Computed values

Crystal  Symmetry  Case  Method  Remark  Result
Mo(CO)₆ on hydroxylated monoclinic HfO₂(001) with 7.6 bridging OH per nm²  -  adsorbed as the whole molecule, 0.95 per square nanometre  r2SCAN+rVV10  not checked against measurements  adsorption energy, defined as E(adsorbate/surface) − E(surface) − E(free adsorbate) -0.74 eV
InP  F-43m  Ti on In's site at the P core of the 90° Shockley partial, Burgers vector 1/6⟨112⟩, line along ⟨110⟩, glide plane (111), core structure: glide set, with the double-period reconstruction, one defect per 16.7 Å of line  HSE06 on r2SCAN geometries  the same calculation in r2SCAN missed its lab check in Si  binding energy to the dislocation (positive = attractive) at a Fermi level 0.55 eV above the VBM 0.16 eV; binding energy to the dislocation (positive = attractive) at a Fermi level 1.35 eV above the VBM 0.59 eV
a single Ag adatom on Rh(111) under 1.5% of biaxial compression  -  -  GGA-PBEsol  not checked against measurements  surface migration energy by the hopping mechanism, easiest direction 0.085 eV
the second intermediate in the aqueous cleavage of the Si-Si bond of Si(OH)3-Si(OH)3 (a cluster model of silicon) by HF  -  3 further explicit waters, etchant at 1 mol/L, associative path; at this point: with the bond broken and a new group on the center  ωB97M-V/SMD//B3LYP-D4  -  central Si atomic charge (IAO) 1.99 e; IAO atomic charge on the departing Si atom 0.94 e; Wiberg bond index of the newly formed Si–F bond 0.61
Al(CH3)2 adsorbed on Al-terminated θ-CuAl2(001) precovered with 3.8 (Cp) per nm²  -  1.83 nm² cell  optB88-vdW//rev-vdW-DF2  the same calculation in rev-vdW-DF2 missed its lab check on clean surfaces; the surface itself rearranges; an adsorbed state may be short-lived; the search may have missed a lower arrangement of the layer  ΔE$_f$ (vs. Al(s), CH$_4$(g), H$_2$(g)) 1.24 eV
a-InZnO (In:Zn = 1:3)  -  Zn atom (bonded to 5 O at 1.94 to 2.44 Å), defect-free, quenched sample 7  r²SCAN  such values missed their lab check; a learned potential made the glass  ⁶⁷Zn quadrupolar coupling constant C_Q 23.6 MHz; η (EFG) 0.66
zinc-blende SiGe  -  iron-on-silicon substitution, an ordered alloy, charge -1, spin 5/2, about Td symmetry, nucleus: Si with 4 Ge at 2.39 to 2.40 Å, 7.85 Å from the atom with the most spin, mean of 12 alike  HSE06  the ground state is unsure; the isotropic part lacks core polarization  Fermi-contact hyperfine coupling a for silicon-29 -1.01 MHz; b(²⁹Si) (A∥ = a + 2b) -0.23 MHz
zircon (ZrSiO$_4$)  -  erbium-on-silicon substitution  r²SCAN  this charge state isn't settled  Bader charge on Er for defect charge state q = +3 2.11 e; Bader charge on Er for defect charge state q = +2 2.13 e; Bader charge on Er for defect charge state q = -1 2.12 e
amorphous Si$_3$N$_4$ substrate covered with NH$_2$ at 4.3 per nm² and NH at 4.3 per nm²  -  etch step (*N)SiF3 + HF(g) → *NH + SiF4(g) (HF breaking the last Si-N back bond, with a neighbouring group of the surface as the proton's relay; once the site has reacted with 2 HF; the site also has a dative bond to *NH2), at the Si that starts bonded to F at 1.61, F at 1.61, F at 1.63, N at 1.73 and N at 2.15 Å, whose 1.73 Å bond breaks, 1.16 nm² cell  RPBE//r2SCAN+rVV10  r2SCAN+rVV10 missed its lab check on barriers; a barrierless path may exist; a lower path may exist; its edge-sharing tetrahedra may be unusually reactive; one patch of a glass that a learned potential made; one site of one small amorphous model; the saddle covers only part of the step; the surface is metastable, as it has a lower form  E(TS) − E(adsorbed reactants) 2.28 eV; TS energy relative to isolated reactants 1.75 eV; E(TS) − E(adsorbed products) 2.75 eV
Hf(NMe2)4 adsorbed on GaN(10-10), with one OH on each top Ga and one H on each top N  -  coverage 1.01 per nm², reacted: split into HfC6H18N3 (on O) and C2H7N (with H from the surface, unbound), 1 Hf-N bond opened  ωB97M-V//r2SCAN+rVV10  not checked against measurements; other products may be lower  energy change on reactive adsorption of the gas-phase molecule (negative if exothermic) -2.57 eV
Pd2Si  P-62m  dissolved Al, rich limits set by the pure elements or spontaneous vacancies, ignoring other compounds  RPBE on r2SCAN geometries  the same calculation in r2SCAN missed its lab check  equilibrium activation energy Q for diffusion via Pd vacancies in the Pd-rich limit, measured from its lowest-energy site 5.13 eV; activation energy for Pd-vacancy-mediated diffusion at equilibrium under Si-rich conditions, referenced to the most stable site 1.43 eV
a 4-atom Ta cluster on bare rutile TiO2(110)  -  unreacted with the surface  GGA-PBEsol  the same calculation in r2SCAN+rVV10 missed its lab check; rests on an intact structure that is metastable against reacting with the surface; depends on the slab's thickness  energy of the heaped or upright form relative to the flat-lying form 2.37 eV
wurtzite AlN  P63mc  B on Al's site next to Ga on Al's site, charge 0, Cs symmetry  r²SCAN  -  average B–N bond length over 4 bonds to the defect B 1.676 Å; net integrated spin magnetization 0 Bohr magnetons
HfZrO4  Pc  C on O's site next to La on Hf's site, polar orthorhombic phase, Hf and Zr in alternate (001) planes, charge -1, on the O site with 2 Hf at 2.12 to 2.24 Å and 2 Zr at 2.15 to 2.26 Å, atom: Hf with 6 O at 2.02 to 2.26 Å and 1 C at 2.13 Å, 2.1 Å from the defect  r²SCAN  -  net Bader charge on Hf in the ground state 2.50 e; Hf Bader charge variation ΔQ with respect to the perfect lattice -0.16 e
a Si vacancy with added H near the interface of pseudomorphic Si0.75Ge0.25 on Si(001)  -  3.4 Å into the Si from interface 1  HSE06  one site in one model; a nearby site is lower; a lower state of another sort isn't counted; not checked against measurements  energy gain on capture of a free H atom (positive if bound) without change of the charge state 0 3.06 eV; energy gain upon attaching an isolated hydrogen atom with the electron chemical potential at the VBM of Si$_{0.75}$Ge$_{0.25}$ 3.06 eV; H binding energy E$_b$ (free-atom reference, positive if bound, E$_F$ at Si$_{0.75}$Ge$_{0.25}$ midgap) 3.06 eV
surface reaction SiH$_4$* → SiH$_3$* + H* on silicon-terminated tetragonal MoSi$_2$(112) precovered with 9.7 CO/nm²  -  1.24 nm² cell  harmonic transition-state theory on optB88-vdW//rev-vdW-DF2  the same calculation in rev-vdW-DF2 missed its lab check on clean surfaces' barriers; the surface itself rearranges; an adsorbed state may be short-lived; the layer has a lower arrangement that the search missed; may include a further rebuilding of the surface  log10 of the forward rate constant in s⁻¹ at 200 °C -22.4; log10 of the forward rate constant in s⁻¹ at 300 °C -16.5; log10 of the forward rate constant in s⁻¹ at 400 °C -12.3
WS$_2$ (2H polytype, P63/mmc) containing 3.7×10²⁰ F atoms per cm³ on 1% of its S lattice sites  -  bulk layered crystal, periodic array of neutral dopants, at the undoped r2SCAN+rVV10 lattice, site symmetry m, no spin-orbit coupling  LAK on r2SCAN+rVV10 geometries  not checked against measurements; another form is close in energy, and other methods may prefer it; one dopant per cell can't show mixed charge states  number of itinerant carriers in the host bands per dopant 0.00
a-GaZnO (Ga:Zn = 1:2)  -  hydroxyl's O at interstitial H (charge +1)  r²SCAN  such values missed their lab check; a learned potential made the glass; most sites include a lasting rearrangement of the glass  27-site mean of the magnitude of C_Q = eQV_zz/h for O-17 5.73 MHz; smallest absolute ¹⁷O NQCC (C_Q) of 27 oxygen sites 4.13 MHz; maximum magnitude of the ¹⁷O quadrupolar coupling constant C_Q over 27 sites 7.26 MHz; standard deviation (1σ) of the magnitude of the ¹⁷O quadrupolar coupling constant C_Q over 27 sites 0.88 MHz; average magnitude of C_Q = e²qQ/h for ¹⁷O over the 7 sites with a bonding environment of 1 Ga and 1 Zn 6.20 MHz; average magnitude of C_Q = e²qQ/h for ¹⁷O over the 6 sites with a bonding environment of 1 Ga and 2 Zn 5.07 MHz
interstitial hydrogen in amorphous indium titanium oxide (In:Ti = 5:1)  -  charge -1, with H bonded to In at 1.90 Å, In at 2.00 Å, and 2.51 Å from the nearest O  r²SCAN  a learned potential made the glass; this method's wavenumbers just missed their lab check  maximum harmonic vibrational wavenumber of H 1422 cm-1; net charge on H by Bader partitioning -0.47 e
a-InGaO (In:Ga = 1:2)  -  Ga atom (bonded to 5 O; 3.97 Å from the defect) at an O vacancy (charge +2; the missing O was bonded to 3 Ga; nearest metals Ga at 1.8 Å, Ga at 2.1 Å, Ga at 2.8 Å, In at 3.1 Å and Ga at 3.5 Å)  HSE06 on r2SCAN geometries  such values missed their lab check; a learned potential made the glass  ⁷¹Ga QCC (C_Q) -25.2 MHz
amorphous InGaZnO4  -  Zn atom (bonded to 4 O; 2.90 Å from the defect) at an O vacancy holding one H (charge -1; as H on metal; the missing O was bonded to 1 In, 1 Ga and 1 Zn; nearest metals Ga at 1.7 Å, Zn at 1.7 Å, In at 2.4 Å, Ga at 2.6 Å and In at 2.9 Å)  LAK on r2SCAN geometries  such values missed their lab check; a learned potential made the glass; it may ionize in a larger cell; metals trap two of the electrons, and in HSE06 such forms are almost never as stable as charge +1  ⁶⁷Zn quadrupolar coupling constant C_Q 16.4 MHz
bare (110)-oriented tantalum surface  -  C atom (in CO; bonded to O, and to 3 Ta of the surface) of the adsorbed product of the step Ru(dmbd)(CO)3 → Ru(dmbd)(CO)2* + CO* (dmbd = 2,3-dimethylbutadiene), coverage 0.81 per nm²  r2SCAN on r2SCAN+rVV10 geometries  the product may have lower forms  C Bader charge (ground state) -0.42 e
amorphous Ga-Zn oxide (Ga:Zn = 1:1)  -  O atom (bonded to 2 Ga and 1 Zn; 2.84 Å from the defect) at an O vacancy (charge +2; the missing O was bonded to 1 Ga and 2 Zn; nearest metals Ga at 2.3 Å, Zn at 2.4 Å, Zn at 2.9 Å, Ga at 2.9 Å and Ga at 3.1 Å)  LAK on r2SCAN geometries  such values missed their lab check; a learned potential made the glass  ¹⁷O C_Q 4.39 MHz
hydroxylated wurtzite ZnO(10-10) (OH_t 3.0 nm⁻², OH_br 3.0 nm⁻², H$_2$O 3.0 nm⁻²)  -  surface Zn atom (bonded to 3 O, and to Cl of the adsorbate; 1.6 Å below the adsorbate-free surface's top heavy atom) beside reacted SiMe3Cl (split into C3H10OSi (with OH from the slab, with no bond to the surface) and Cl (on Zn)), coverage 0.75 per nm²  HSE06 ΔSCF on r2SCAN+rVV10 geometries  its lab check passed, but had no case like this; other products may be lower  Zn 2p3/2 core-level shift with respect to the substrate line 0.60 eV